Li substituting for Cu in CoNiCuAl2 [P3m1] (1 in 6) was studied in SCAN (remark: doubtful: it includes the strain energy of another functional's geometry), where its substitution energy equals 0.4 eV.

Within r2SCAN+rVV10, a tin-on-tungsten substitution (Sn_W) in hP12-WB2 (1/16 substitution) is found to have a density of states within about 0.4 eV of the Fermi level of 0.272 states/eV per atom.